Simulation summary

We ran DFT-r2SCAN on nickel monosilicide (NiSi) [Pnma] (structure type MnP, lattice parameters b < a < c, loaded normal to (100) under uniaxial strain conditions, zero lateral strain) and found that its longitudinal elastic constant C$_L$ in the small-strain limit is 309 GPa.

We ran DFT-r2SCAN on HfO2 [P21/c] (baddeleyite structure, axes a < b < c, β = 100°, in uniaxial strain normal to (001), lateral lattice held) and found that its longitudinal elastic constant C$_L$ in the small-strain limit is 282 GPa.